Calculated properties

freestanding (100)-oriented brookite (Pbca) TiO2 film 6 cation layers thick, indexed in a 9.2 × 5.4 × 5.1 Å basis, double-sided HCl adsorption, 1 per side per 28 Å² cell by LDA on r2SCAN+rVV10 geometries (remark: not checked against measurements; these methods wrongly put other TiO2 phases below rutile) => formation energy from bulk rutile (P42/mnm) and free HCl molecules at 0 K 61.3 meV per cation, bulk energy difference ΔE (parent crystal minus P42/mnm rutile) -31.7 meV per cation